Crystal & Theory & Remark & E_a from the adsorbed reactant [eV] \\
\hline
*CH3C(CH)CH → *CH3C(C)CH + *H on Mo3Si(110) (Si-terminated) & r2SCAN+rVV10//rev-vdW-DF2 & the same calculation in rev-vdW-DF2 missed its lab check & 0.81 \\